DFT results

With r2SCAN meta-GGA, we obtain for Hf substituting for Pa in PaPt3 in P63/mmc, #194 (on 1 of 6 sublattice sites) an electronic DOS in a window of about ±0.4 eV centered on the Fermi energy of 0.459 states/eV per atom. Calculations on InAl5As6 in P-3m1, #164 with GGA-PBE yield an electronic DOS in a window of about ±0.4 eV centered on the Fermi energy of 0.292 states/eV per atom.